First-principles data

[rev-vdW-DF2] reaction SiCH3* + H* → CH4* + Si* on Si-terminated tetragonal MoSi2(112) precovered with 14.5 O per nm², 1.24 nm² surface supercell (remark: not checked against measurements; the surface itself rearranges; the layer rearranges into a higher form than its reference, and a lower one may exist; the layer has a lower arrangement that the search missed; may include a further rebuilding of the surface; the products may have a lower form, or attract): reaction energy (each species adsorbed separately) = 1.11 eV
[HSE06 on r²SCAN+rVV10 geometries] layered hexagonal GaN, held flat, with Hf substituted on 12.5% of cation sites and 4.17% of cation sites left vacant for charge compensation, zero stress, one Ga40Hf6N48 special quasirandom structure (SQS) (remark: not checked against measurements): energy relative to the wurtzite phase = 306.7 meV per formula unit
[PBEsol on rescaled r²SCAN geometries] Au (gold) (space group Fm-3m, #225), freestanding [110]-oriented nanowire, 0.73 nm in diameter,, 7 atoms per period: density of states at the Fermi level = 0.341 states/(eV atom)
[r²SCAN+rVV10] parallel bilayer of WSi2N4 on MoSi2N4 in AbBcBbA BcCaCcB stacking, anion positions in capital letters, lowest plane first, strained to remove the lattice mismatch (remark: not checked against measurements): interlayer spacing between the facing atomic planes = 2.994 Å, electrostatic potential step (vacuum above minus below) = 133.1 mV, interlayer shear mode of rigid layers = 17.1 cm-1, interlayer breathing mode of rigid layers = 31.3 cm-1, electron transfer from the lower layer to the upper = -2.69 ×10¹² cm⁻²
[r²SCAN+rVV10] AlN(0001) (3 NH2 + 1 NH3 on every four surface Al atoms) with the surface product of N-H* + MoCl5 → N-MoCl4* + HCl, H2 adsorbed, 1.00 nm² surface unit cell (remark: not checked against measurements; the polar slab has an unscreened field; the precursor's own reaction is doubtful): molecular adsorption energy (negative if bound) = -0.01 eV
[HSE06//r²SCAN+rVV10] reorganized amorphous Al2O3 surface with OH termination after HF adsorption to a coverage of 5.4 nm⁻², surface unit cell of 1.11 nm² (remark: a rebuilt layer, which a real surface needn't reach; one patch of a glass that a learned potential made): highest occupied level of the slab's upper half (relative to vacuum) = -7.43 eV, lowest unoccupied level of the slab's upper half (relative to vacuum) = -1.79 eV
[r²SCAN+rVV10] polar orthorhombic HfO2 (space group 29) with a cation-site Si fraction of 3.12%, no applied stress, one quasirandom Hf31SiO64 supercell, single-domain homogeneous reversal, Pbcm-mediated, O crossing from one side of the cation planes to the other: volume per cation site (at the transition state) = 32.28 Å³, computed band gap (at the transition state) = 4.64 eV
[HSE06 ΔSCF on r²SCAN geometries] amorphous In-Ga oxide (In:Ga = 3:1), Ga atom (neighbours O at 1.85, 1.86 and 1.92 Å; H at 1.57 Å; nearest metal In at 3.15 Å; 1.57 Å from the defect) at an O vacancy holding one H (charge +1; as H on metal; the missing O was bonded to 2 In and 1 Ga; nearest metals Ga at 1.8 Å, In at 2.6 Å, In at 2.6 Å, Ga at 2.9 Å and In at 3.6 Å) (remark: not checked against measurements; a learned potential made the glass; without the cell's charged background, about 0.2 eV higher per unit of positive charge): core-level Ga 2p binding-energy shift (relative to its element's mean in the defect-free film) = 0.24 eV
[HSE06 at r²SCAN's lattice] cubic boron arsenide, hydrogen interstitial next to the hydrogen interstitial, charge 0, C3v symmetry, local vibrational mode: the 2nd highest of 6, mainly a stretch of As-H (remark: the cell may be too small): harmonic wavenumber (64-site cell, one k-point) = 2221 cm-1
[transition-state theory on optB88-vdW//r²SCAN+rVV10] amorphous SiO2 with 4.1×10¹⁴ OH/cm², reaction O-H* + Ru(EtCp)2 → O-Ru(EtCp)* + EtCpH (Ru(EtCp)2 = bis(ethylcyclopentadienyl)ruthenium) at a full inhibitor layer of (dimethylamino)trimethylsilane (bound by SiMe3(NMe2) + H* → SiC3H9* + C2H7N; 2.8 per nm²), less one molecule per cell,, 1.45 nm² slab cell, gas phase at 10 Pa (remark: not checked against measurements; one patch of a glass that a learned potential made; the slab has a lower form; with estimated vibrations): log10 of the net rate per site in s⁻¹, ignoring competing reactions (150 °C) = -20.6, log10 of the net rate per site in s⁻¹, ignoring competing reactions (250 °C) = -17.3, log10 of the net rate per site in s⁻¹, ignoring competing reactions (350 °C) = -15.0
[HSE06] InAl7N8 (space group Cm, #8), boron interstitial, ordered phase of the alloy (remark: a lower state may be missing; this method missed its lab check): highest stable charge = 3 e, lowest stable charge = -1 e
[ωB97M-V/C-PCM//B3LYP-D4] the aqueous cleavage of the Ge-H bond of GeH(GeH3)2-H (a cluster model of germanium) by F⁻, 6 further explicit waters, etchant at 1 mol/L, direct path with no adduct (remark: this method missed its lab check; the change with temperature is unreliable; ωB97M-V's barriers for Ge and SiGe are far above those from measured etch rates): log10 of the Eyring rate per bond in s⁻¹ (80 °C, 1 mol/L of etchant) = -13.4